Calculated properties

Within LAK on r2SCAN geometries, an O atom (bonded to 3 Ga at 1.86 to 1.89 Å) in Ga-Zn-O in the amorphous phase (Ga:Zn at. ratio 1:1) (defect-free, melt-quenched sample 8) (remark: such values missed their lab check; a learned potential made the glass) is found to have a quadrupole coupling C_Q of ¹⁷O of 5.03 MHz.
Within r2SCAN meta-GGA, regular Si-Si bond + H, near the SiO2/Si0.5Ge0.5(001) interface (Si0.5Ge0.5 strained to Si) (1.6 Å from interface 1 on the Si0.5Ge0.5 side) (remark: one site in one model; not checked against measurements) is found to have a binding energy (positive if bound) relative to interstitial H 8.4 Å into the Si0.5Ge0.5 (Fermi level at the VBM of Si0.5Ge0.5) of 0.41 eV.
Within DFT (PBEsol), the band of the O-H stretch of hydrogen-bonded OH bonded to Si (one mode per cell) at the reacting site after the step O-H* + HfCl4 → O-HfCl3* + HCl on hydroxylated α-cristobalite SiO2(101) (single silanols, 4.9 OH/nm²) (cell area 1.6 nm²) (remark: such values missed their lab check in r2SCAN+rVV10; the product may have lower forms) is found to have a harmonic wavenumber of 3441 cm-1.
gaseous AlH2(vinyl) (name: dihydrido(vinyl)aluminium) was studied in binary-encounter-Bethe (BEB) theory on G0W0 levels//ωB97X-D3(BJ) (remark: not checked against measurements), where its electron-impact ionization rate coefficient (Maxwellian electrons, kT = 2 eV) equals 2.6e-16 m³/s, its electron-impact ionization rate coefficient (Maxwellian electrons, kT = 3 eV) equals 2.2e-15 m³/s, its electron-impact ionization rate coefficient (Maxwellian electrons, kT = 5 eV) equals 1.4e-14 m³/s and its electron-impact ionization rate coefficient (Maxwellian electrons, kT = 10 eV) equals 7.2e-14 m³/s.